## Nb2PtTe6 (space group C2/m), spin-orbit: if heavy
the Boltzmann equation for a metal (r²SCAN, scaled by Ziman's formula, with PBEsol's spin-orbit correction) results
electrical resistivity due to phonon scattering at 77 K in the Ziman approximation, using r2SCAN with any correction for spin-orbit interaction: 26.68 uOhm cm

## tetragonal Au4Cu2Ca (space group I4/mmm)
the Boltzmann equation for a metal (r²SCAN, scaled by Ziman's formula, with PBEsol's spin-orbit correction) results
electrical resistivity due to phonon scattering at 77 K in the Ziman approximation, using r2SCAN with any correction for spin-orbit interaction: 2.76 uOhm cm

## Ta2AlC MAX phase (space group P63/mmc)
the Boltzmann equation for a metal (r²SCAN, scaled by Ziman's formula, with PBEsol's spin-orbit correction) results
electrical resistivity due to phonon scattering at 77 K in the Ziman approximation, using r2SCAN with any correction for spin-orbit interaction: 2.11 uOhm cm

## orthorhombic W3V (space group Immm), spin-orbit: if heavy
the Boltzmann equation for a metal (r²SCAN, scaled by Ziman's formula, with PBEsol's spin-orbit correction) results
electrical resistivity due to phonon scattering at 77 K in the Ziman approximation, using r2SCAN with any correction for spin-orbit interaction: 0.56 uOhm cm

## monoclinic SnRh2Ba2 (space group C2/c)
the Boltzmann equation for a metal (r²SCAN, scaled by Ziman's formula, with PBEsol's spin-orbit correction) results
electrical resistivity due to phonon scattering at 77 K in the Ziman approximation, using r2SCAN with any correction for spin-orbit interaction: 26.92 uOhm cm

## cubic ReTa3 (space group Fm-3m)
the Boltzmann equation for a metal (r²SCAN, scaled by Ziman's formula, with PBEsol's spin-orbit correction) results
electrical resistivity due to phonon scattering at 77 K in the Ziman approximation, using r2SCAN with any correction for spin-orbit interaction: 1.33 uOhm cm

## hexagonal AlTa2TiC2 (space group P63/mmc)
the Boltzmann equation for a metal (r²SCAN, scaled by Ziman's formula, with PBEsol's spin-orbit correction) results
electrical resistivity due to phonon scattering at 77 K in the Ziman approximation, using r2SCAN with any correction for spin-orbit interaction: 2.09 uOhm cm

## rhombohedral In2Cd2Pt3 (space group R-3m), spin-orbit: if heavy
the Boltzmann equation for a metal (r²SCAN, scaled by Ziman's formula, with PBEsol's spin-orbit correction) results
electrical resistivity due to phonon scattering at 77 K in the Ziman approximation, using r2SCAN with any correction for spin-orbit interaction: 2.30 uOhm cm

## rock-salt HfC (space group Fm-3m), spin-orbit: if heavy
the Boltzmann equation for a metal (r²SCAN, scaled by Ziman's formula, with PBEsol's spin-orbit correction) results
electrical resistivity due to phonon scattering at 77 K in the Ziman approximation, using r2SCAN with any correction for spin-orbit interaction: 1.09 uOhm cm

## orthorhombic Ga2Ta (space group Pnma)
the Boltzmann equation for a metal (r²SCAN, scaled by Ziman's formula, with PBEsol's spin-orbit correction) results
electrical resistivity due to phonon scattering at 77 K in the Ziman approximation, using r2SCAN with any correction for spin-orbit interaction: 8.09 uOhm cm

## rhombohedral Pb4As3 (space group R-3m)
the Boltzmann equation for a metal (r²SCAN, scaled by Ziman's formula, with PBEsol's spin-orbit correction) results
electrical resistivity due to phonon scattering at 77 K in the Ziman approximation, using r2SCAN with any correction for spin-orbit interaction: 10.75 uOhm cm

## tetragonal HgRhHf4 (space group P4/mmm)
the Boltzmann equation for a metal (r²SCAN, scaled by Ziman's formula, with PBEsol's spin-orbit correction) results
electrical resistivity due to phonon scattering at 77 K in the Ziman approximation, using r2SCAN with any correction for spin-orbit interaction: 6.71 uOhm cm

## HfTi3N4 (space group Cmmm)
the Boltzmann equation for a metal (r²SCAN, scaled by Ziman's formula, with PBEsol's spin-orbit correction) results
electrical resistivity due to phonon scattering at 77 K in the Ziman approximation, using r2SCAN with any correction for spin-orbit interaction: 2.25 uOhm cm

## rhombohedral HfYN2 (space group R-3m)
the Boltzmann equation for a metal (r²SCAN, scaled by Ziman's formula, with PBEsol's spin-orbit correction) results
electrical resistivity due to phonon scattering at 77 K in the Ziman approximation, using r2SCAN with any correction for spin-orbit interaction: 0.95 uOhm cm

## cubic PbLa3C (space group Pm-3m)
the Boltzmann equation for a metal (r²SCAN, scaled by Ziman's formula, with PBEsol's spin-orbit correction) results
electrical resistivity due to phonon scattering at 77 K in the Ziman approximation, using r2SCAN with any correction for spin-orbit interaction: 18.07 uOhm cm

## tetragonal La5SiTe4 (space group I4/m)
the Boltzmann equation for a metal (r²SCAN, scaled by Ziman's formula, with PBEsol's spin-orbit correction) results
electrical resistivity due to phonon scattering at 77 K in the Ziman approximation, using r2SCAN with any correction for spin-orbit interaction: 5.69 uOhm cm